Computed values

r2SCAN gives Zr5CS5 (space group C2/m) a wavelength of the reflectance dip of 420 nm and a reflectivity at the dip wavelength of 20 %.